[Ba(H2SiO4)(H2O)8] in water, distorted capped square antiprismatic, singlet, ligand bound by 1 O, protonated at O ×2; ligand, in any protonation state: silicate | ωB97M-V/SMD//B3LYP-D4 with no outer waters | intrinsic atomic orbital (IAO) charge of the Ba atom 1.83 e | total IAO charge on coordinated H2SiO4 -1.60 e | mean q_IAO per H₂O ligand -0.03 e | charge of the most positive hydrogen atom in the intrinsic atomic orbital basis 0.423 e
aqueous [Ba(C3H3O4)(H2O)8]⁺ ion, capped square antiprismatic, singlet, ligand bound by 1 carboxyl O, protonated at carboxyl O; ligand, in any protonation state: malonate | ωB97M-V/SMD//B3LYP-D4 with no outer waters | intrinsic atomic orbital (IAO) charge of the Ba atom 1.82 e | malonate group charge from IAO analysis -0.88 e | mean q_IAO per H₂O ligand 0.01 e | charge of the most positive hydrogen atom in the intrinsic atomic orbital basis 0.423 e